First-principles data

Compound; System; Method; Remark; Result
SnS-type monolayer of SnSiTe2 (Si and Te above, Sn and Te below); geometry optimization started from a polar phase; r²SCAN; "not checked against measurements; the polarization's branch is taken from another method; another form is lower than the polar one"; "2D electric polarization in the plane of the sheet 430 pC/m; effective charge from the dipole moment per metal atom divided by its polar displacement 5.4 e"
SnS-type monolayer of PbSnS2 (Sn and S above, Pb and S below); geometry optimization started from a polar phase; HSE06 on r2SCAN+rVV10 geometries; not checked against measurements; "2D electric polarization in the plane of the sheet 213 pC/m; electrostatic potential difference (top vacuum minus bottom vacuum) -0.864 V; effective charge from the dipole moment per metal atom divided by its polar displacement 4.4 e"